amorphous InGaZnO4 (cooled at 270 K/ps), O atom (bonded to 1 In, 1 Ga and 1 Zn; 3.10 Å from the defect) at interstitial H (charge -1; as H on metal; nearest metals In at 1.8 Å, Zn at 2.0 Å, Zn at 2.5 Å, Ga at 3.2 Å and Zn at 3.2 Å) by r2SCAN (remark: such values missed their lab check; a learned potential made the glass; usually not the lowest form at this charge; includes a lasting rearrangement of the glass) => C_Q (e²qQ/h) of ¹⁷O 4.95 MHz, quadrupolar asymmetry parameter ηQ 0.53